Calculated properties

At the rVV10 level, BaAl2Se4 (I422, no. 97) (remark: doubtful: it includes the strain energy of another functional's geometry) shows a formation energy per atom of -1.3 eV atom⁻¹.

According to LDA, Ag2CuGaF6 (C2/m) (remark: doubtful: it includes the strain energy of another functional's geometry) has a formation energy per atom of -1.7 eV atom⁻¹.

According to LDA, In2Ga3AsSb4 (Imm2) (remark: doubtful: it includes the strain energy of another functional's geometry) has a formation energy per atom of -0.1 eV atom⁻¹.

According to SevenNet-0 (machine-learned potential), AuCd2GaTe4 (I-42m, no. 121) has a formation energy per atom of -0.4 eV atom⁻¹.

According to r2SCAN+D3(BJ), In2Al2PAs3 (R3m, no. 160) has a formation energy per atom of -0.5 eV atom⁻¹.

In experiments on Zn2SiO4 (R-3), the formation enthalpy is -1636.7 kJ/mol (298 K). At the SevenNet-0+D3(BJ) (machine-learned potential) level, zinc silicate (I-42m, no. 121) shows a formation energy per atom of -2.1 eV atom⁻¹.

At the HSE06 level, Ca3AuAl3Si2 (P-62m, no. 189) (remark: doubtful: it includes the strain energy of another functional's geometry) shows a formation energy per atom of -0.6 eV atom⁻¹.

According to TM, Fr2AgYBr2Cl4 (I4/mmm, no. 139) has a formation energy per atom of -1.9 eV atom⁻¹.